peracetic acid-mediated oxidation of the Si–H bond of Si(GeH₃)(SiH₃)(OH)-H (a molecular model of SiGe) in water (3 further explicit waters, etchant at 1 mol/L, multistep oxidation) was studied in LC-ωPBE-D3(BJ)/SMD//B3LYP-D4 (remark: this method missed its lab check; in ωB97M-V/SMD it lies below a neighboring minimum, so is no barrier from that side), where its ΔG‡(TS1) relative to separated reactants (Si–O formation + 2 H transfers, 25 °C) equals 66.5 kJ/mol and its free energy of the second transition state (2 hydrogen transfers) with respect to the isolated reactants at 25 °C equals 67.3 kJ/mol.
Within r2SCAN-D4/SMD//B3LYP-D4, aqueous Ge–Ge bond scission in the Ge model cluster GeH(GeH₃)F–GeH₃ by HF (3 further explicit waters, etchant at 1 mol/L, associative path) (remark: this method missed its lab check; in ωB97M-V/SMD it lies below a neighboring minimum, so is no barrier from that side) is found to have a ΔG‡(TS1) relative to separated reactants (Ge–F formation + 2 H transfers, 25 °C) of 32.9 kJ/mol, a ΔG‡ of TS2 (Ge–Ge scission, 25 °C) measured from the separated reactants of 138.9 kJ/mol and a Gibbs free energy change at 25 °C from the separated reactants to the third transition state (2 H transfers) of 133.4 kJ/mol.
the aqueous cleavage of the Si-Si bond of Si(OSiH3)(SiH3)(OH)-SiH3 (a cluster model of silicon with oxygen) by water (3 further explicit waters, in pure water, associative path) was studied in r2SCAN-D4/SMD//B3LYP-D4 (remark: this method missed its lab check; in ωB97M-V/SMD it lies below a neighboring minimum, so is no barrier from that side), where its ΔG‡(TS1) relative to separated reactants (Si–O formation + 2 H transfers, 25 °C) equals 68.0 kJ/mol and its Gibbs free energy of TS3 (H transfer) relative to the separated reactants at 25 °C equals 52.7 kJ/mol.
the attack of the F⁻ ion on Si(SiH₃)₃–Cl (a cluster mimicking halogen-etched silicon) with Si–Cl bond cleavage under aqueous conditions (2 further explicit waters, etchant at 1 mol/L, associative path) was studied in LC-ωPBE-D3(BJ)/SMD//B3LYP-D4 (remark: this method missed its lab check; no saddle was found, so a constrained structure stands in for it; in ωB97M-V/SMD it lies below a neighboring minimum, so is no barrier from that side), where its Gibbs energy of activation Δ‡G for TS1 measured from the isolated reactants (formation of the Si-F bond, 25 °C) equals 28.1 kJ/mol.
aqueous Si-H hydrolysis of the SiGe model cluster Si(GeH₃)₂(SiH₃)-H by H2O (3 further explicit waters, in pure water, associative path) was studied in LC-ωPBE-D3(BJ)/SMD//B3LYP-D4 (remark: this method missed its lab check; in ωB97M-V/SMD it lies below a neighboring minimum, so is no barrier from that side), where its ΔG‡(TS1) relative to separated reactants (Si–O formation + 2 H transfers, 25 °C) equals 120.4 kJ/mol.
the aqueous cleavage of the Ge-O bond of GeH(GeH3)2-OH (a cluster model of germanium) by F⁻ (3 further explicit waters, etchant at 1 mol/L, associative path) was studied in PBE0-D3(BJ)/SMD//B3LYP-D4 (remark: this method missed its lab check; no saddle was found, so a constrained structure stands in for it), where its Gibbs energy of activation Δ‡G for TS1 measured from the isolated reactants (formation of the Ge-F bond, 25 °C) equals 65.2 kJ/mol and its relative Gibbs energy of TS3 (Ge-O scission, 25 °C, separated reactants = 0) equals 85.8 kJ/mol.
Within PBE0-D3(BJ)/SMD//B3LYP-D4, the rupture of the Si–N linkage upon OH⁻ attack on SiF₃–N(SiH₃)₂ (a molecular model of silicon nitride) in aqueous media (3 further explicit waters, etchant at 1 mol/L, associative path) (remark: this method missed its lab check; no saddle was found, so a constrained structure stands in for it; in ωB97M-V/SMD it lies below a neighboring minimum, so is no barrier from that side) is found to have a ΔG_TS1 referenced to the separate reactants (Si–O bond making and H transfer, T = 25 °C) of 35.5 kJ/mol.
Within ωB97M-V/SMD//B3LYP-D4, HF-induced Si–H bond breaking in the SiGe model cluster Si(GeH₃)₂(SiH₃)–H in water (3 further explicit waters, etchant at 1 mol/L, associative path) (remark: this method missed its lab check; in ωB97M-V/SMD it lies below a neighboring minimum, so is no barrier from that side) is found to have a ΔG‡(TS1) relative to separated reactants (Si–F formation + 2 H transfers, 25 °C) of 79.9 kJ/mol.
Within r2SCAN-D4/SMD//B3LYP-D4, the aqueous cleavage of the Si-O bond of Si(OH)2-O in the ring Si(OH)2O(SiH2O) (a cluster model of strained SiO2) by OH⁻ (3 further explicit waters, etchant at 1 mol/L, associative path) (remark: this method missed its lab check; in ωB97M-V/SMD it lies below a neighboring minimum, so is no barrier from that side) is found to have a Gibbs energy of activation Δ‡G for TS1 measured from the isolated reactants (formation of the Si-O bond, 25 °C) of 3.2 kJ/mol and a Gibbs free energy change at 25 °C from the separated reactants to the third transition state (2 H transfers) of -10.4 kJ/mol.